Within LC-ωPBE-D3(BJ)/SMD//B3LYP-D4, the silicon nitride wet-etch step in which water, aided by HF, cleaves the Si-N bond of the model cluster Si(OH)3-NH2 in aqueous solution (microsolvated by 3 extra waters, 1 mol/L etchant, associative route, not the most favorable path found) (remark: this method missed its lab check; ωB97M-V's Si-N barriers are far below those from measured etch rates) is found to have a Gibbs free energy barrier at 25 °C (largest rise from the reactants or any preceding minimum) of 52.8 kJ/mol.

Within r2SCAN+rVV10, the reaction NH3(g) + CH3* → NH2* + CH4(g) (exchange with a surface group; the molecule's H atom bonds to the surface group's C atom, and the rest of the molecule stays on the surface) at a surface Ga atom on otherwise hydrogen-covered GaN (0001) face with a single In atom incorporated at the closest equivalent outermost-layer site not directly bonded to the reaction center (fractional H surface coverage 0.75, Ga-H at a neighbouring site, slab supercell with 1.05 nm² surface area per side) (remark: not checked against measurements; includes a rearrangement after desorption) is found to have a desorption energy of the gaseous product of -0.11 eV.

Within PBEsol on rescaled r2SCAN geometries, a suspended (111)-oriented film, 0.71 nm in thickness, of scandium trialuminide (#221) (3 atomic planes, ordered array of 3.5 O adatoms per nm² on the upper surface, at 300 K, current flow in the [1-21] direction) (remark: not checked against measurements) is found to have a ballistic electrical conductance per unit width with a rigid -0.2 eV shift of the Fermi level of 3.91 G₀/nm, a ballistic electrical conductance per unit width with a rigid -0.1 eV shift of the Fermi level of 3.93 G₀/nm, a ballistic electrical conductance per unit width with a rigid +0.1 eV shift of the Fermi level of 3.19 G₀/nm and a ballistic electrical conductance per unit width with a rigid +0.2 eV shift of the Fermi level of 3.31 G₀/nm.

the reaction cyclo[CCHCHCHCH]* → cyclo[CCHCCHCH]* + H* on N-terminated ε-TaN(10-11) was studied in rev-vdW-DF2, where its r(C···H) of the scissile bond in the transition structure equals 1.76 Å, its magnitude of the TS imaginary frequency with the slab atoms held fixed equals 728 cm⁻¹, its net charge on the adsorbate at the saddle point (Bader partitioning) equals -1.16 e and its change in forward activation energy on including zero-point energy equals -0.22 eV.

An F atom (bonded to Ti of the surface; one of 2 alike) of reacted XeF2 (split into Xe (on Ti) and 2 × F (on Ti)) on bare (100) face of TiN (at a coverage of 0.86/nm²) was studied in r2SCAN ΔSCF on r2SCAN+rVV10 geometries (remark: its lab check passed, but had no case like this; other products may be lower), where its F 1s core-level binding energy (CLBE, Fermi-level reference, aligned to one measured peak) equals 684.02 eV.

a 180° domain wall on the (010) plane of Pca2_1 ZrO2 (with the tetragonal pattern kept and the polar layers in register) was studied in PBEsol (remark: not checked against measurements; the cell's two walls differ), where its DW energy equals 308.6 mJ/m² and its E_b for moving the whole wall by one step via oxygen crossing the cation plane equals 435.0 mJ/m².

Within PBEsol, sphalerite-type GaN with Zn and Si occupying 8.33% and 8.33% of the cation sublattice, respectively (cell and ions relaxed to zero stress, single Ga40Zn4Si4N48 SQS cell) (remark: not checked against measurements) is found to have an a-axis lattice parameter of 4.475 Å.

An In atom (with a share of the trapped electrons; neighbours O at 2.16, 2.34 and 2.46 Å; nearest metal Zn at 2.99 Å; 2.49 Å from the defect) at interstitial H (charge -1; as a hydroxyl; nearest metals Ga at 2.4 Å, In at 2.5 Å, In at 2.6 Å, In at 2.8 Å and Ga at 3.0 Å) in InGaZnO4 (amorphous, low density, 4.75 g/cm³) was studied in r2SCAN ΔSCF (remark: not checked against measurements; a learned potential made the glass; it may ionize in a larger cell; metals trap two of the electrons, and in HSE06 such forms are almost never as stable as charge +1; without the cell's charged background, about 0.2 eV higher per unit of positive charge), where its ΔBE(In 3d) relative to the In mean in the defect-free film equals -0.99 eV.

the gas-phase reaction ZnMe2(NH2Me) → ZnMe2 + MeNH2 was studied in a collision-limit estimate on r2SCAN-D4//PBE0-D3(BJ) (remark: not checked against measurements), where its upper-bound log10 k(p→∞) at 200 °C, with k in s⁻¹ equals 12.9.

MoO2Cl2* dissociation to MoOCl2* + O* on O/Mo(321) with an initial coverage of 10.8 O atoms/nm² (cell cross-section 1.11 nm^2) was studied in harmonic transition-state theory on r2SCAN+rVV10//rev-vdW-DF2 (remark: the same calculation in rev-vdW-DF2 missed its lab check on clean surfaces' barriers; the barrier may be far too high, as the path may not begin at the reactant's lowest pose; the saddle has no imaginary mode on a rigid slab; the layer rearranges into a higher form than its reference, and a lower one may exist; an earlier saddle may be higher; may be too fast, as any rise to the separated fragments isn't counted), where its log10 of the unblocked reaction probability per gas-surface encounter at 300 °C (no blocking by the layer) equals 0.0.

Within optB86b-vdW, a stack of α-In2Se3-type In2S3 (fourfold side down), α-In2Se3-type In2S3 (fourfold side up) and α-In2Se3-type In2S3 (fourfold side down) (bottom to top) in AbBcA BaCcB CaAbC stacking (anion positions in capital letters, lowest atomic plane first) (remark: not checked against measurements) is found to have an interlayer spacing between layers 1 and 2 from the bottom (nearest atomic planes) of 2.893 Å and an interlayer spacing between layers 2 and 3 from the bottom (nearest atomic planes) of 2.953 Å.

Within rev-vdW-DF2, a 0°-aligned MoS2/MoS2 bilayer (bottom layer AbA, top layer BcB) (under -1% biaxial strain, stacking listed bottom to top, anions in uppercase) (remark: not checked against measurements; sensitive to the choice of valence shells) is found to have a perpendicular distance between facing atomic planes of neighbouring layers of 3.038 Å.

the elementary step CHNH2* → NH2* + CH* on the Mo/N termination of β-Mo2N(001) was studied in harmonic transition-state theory on optB88-vdW//rev-vdW-DF2 (remark: the same calculation in rev-vdW-DF2 missed its lab check on barriers), where its log10 of the forward rate coefficient in s⁻¹ at 200 °C equals 8.5, its log10 of the forward rate coefficient in s⁻¹ at 300 °C equals 9.4, its log10 of the forward rate coefficient in s⁻¹ at 400 °C equals 10.0 and its log10 of the reverse rate constant in s⁻¹ at 300 °C, per site at unit coverages equals -2.1.

Within r2SCAN+rVV10, zinc-doped cubic rocksalt Al0.75Sc0.25N (18.8% of cation sites) with a compensating nitrogen deficiency of 6.25% of the N sites (cell and ions relaxed to zero stress, single Al27Sc12Zn9N45 SQS cell) (remark: this method missed its lab check) is found to have an energy referenced to the wurtzite polymorph of 83.2 meV per formula unit.

Within ωB97M-V//ωB97X-D3(BJ), the gas-phase electron-impact dissociative ionization SnF2(OH)2 + e⁻ → F⁺ + SnF(OH)2 + 2e⁻ (remark: not checked against measurements) is found to have a thermochemical threshold at 0 K of 22.13 eV.

Within B3LYP-D4/C-PCM, the third intermediate in the aqueous cleavage of the Si-N bond of Si(NH2)3-NHSiH3 (a cluster model of silicon nitride) by HF with H3O⁺ (3 further explicit waters, etchant at 1 mol/L, its parts already together, associative path; at this point: adduct) is found to have a d(Si–N) for the bond to the leaving group of 1.772 Å.

substitutional Cl at the Ir site 4.4 Å below the Al/Ir-terminated IrAl(110) surface was studied in rev-vdW-DF2, where its height h of Cl above the top atoms of the bare surface equals -4.16 Å, its Cl off-centering distance equals 0.61 Å, its d_min(Cl–Al) equals 2.37 Å, its d_min(Cl–Ir) equals 2.54 Å, its QTAIM charge of Cl equals -0.99 e and its largest host-lattice atomic displacement u_max equals 0.23 Å.

Within ωB97X-D3(BJ), gaseous MoCl3I⁺ (doublet, cation of: trichloroiodomolybdenum) is found to have a zero-point energy of 0.138 eV and a maximum harmonic vibrational wavenumber of 522 cm⁻¹.

Within TASK on r2SCAN+rVV10 geometries, 2H-WSe2 (P63/mmc) substitutionally doped with niobium to 5.0×10²⁰ cm⁻³ (3.12% of the tungsten sites) (neutral dopants periodically arranged in the layered bulk, cell fixed to the undoped r2SCAN+rVV10 one, spin-orbit interaction omitted) (remark: not checked against measurements; the sampled k-points may miss some valleys) is found to have a distance of E_F below the VB edge (undoped host, equal number of holes, jellium countercharge) of 0.265 eV.

Tetrakis(ethylmethylamido)hafnium adsorbed on a full inhibitor layer of butanethiol (bound by BuSH + OH* → C4H9S* + H2O; 3.3 per nm²), less one molecule per cell, on amorphous HfO2 with 6.7 OH per nm² (1.19 nm² cell) was studied in transition-state theory on r2SCAN+rVV10 (remark: not checked against measurements; one patch of a glass that a learned potential made; with estimated vibrations), where its Arrhenius desorption activation energy of the intact molecule at 250 °C equals 1.03 eV, its log10(ν_des / s⁻¹) for desorption of the intact molecule at 250 °C equals 20.4, its log10 of the rate constant for non-dissociative desorption in s⁻¹ at 150 °C equals 8.2, its log10 of the rate constant for non-dissociative desorption in s⁻¹ at 250 °C equals 10.5 and its log10 of the rate constant for non-dissociative desorption in s⁻¹ at 350 °C equals 12.1.

H2O* + Cl* → HCl* + OH* on Si-terminated C54-TiSi2(111) was studied in RPBE//rev-vdW-DF2, where its activation energy E_a (reference: reactants adsorbed separately) equals 0.28 eV.

Within ωB97M-V//r2SCAN+rVV10, the reaction InCl3* + en(g) → InCl3(en)* (en = ethylenediamine) at a top In atom (originally bonded to 5 O) on clean In2O3(111) slab with the bixbyite structure (1.78 nm^2 surface supercell) (remark: not checked against measurements; a state may be metastable; the last uptake includes an O atom's return to its site) is found to have a reaction energy of the ligand's uptake of -2.21 eV.

Within harmonic transition-state theory on r2SCAN+rVV10//rev-vdW-DF2, the reaction CH3C(C)C(C)CH2* + O* → CH3C(C)C(C)CH* + OH* on the Ru(10-11) surface (remark: the same calculation in rev-vdW-DF2 missed its lab check on barriers) is found to have a log10 k_fwd (s⁻¹ per site, unit coverages) at 200 °C of -5.0, a log10 k_fwd (s⁻¹ per site, unit coverages) at 300 °C of -1.8, a log10 k_fwd (s⁻¹ per site, unit coverages) at 400 °C of 0.4 and a log10 of the reverse rate constant in s⁻¹ at 300 °C, per site at unit coverages of 2.3.

Within PBE0-D3(BJ)//ωB97X-D3(BJ), electron ionization of gaseous Ir(C2H4)2 with neutral loss of Ir(C2H4) to leave C2H4⁺ and 2 free electrons (remark: not checked against measurements) is found to have a thermochemical threshold at 0 K of 12.57 eV.